Computed values

compound; symmetry; functional; theoretical electronic band gap [eV]
PdPt2Se3Te3; R3, No. 146; vdW-DF3-opt2; 0.00
PtRhScSn; I-4m2, No. 119; DFT-HSE06; 0.00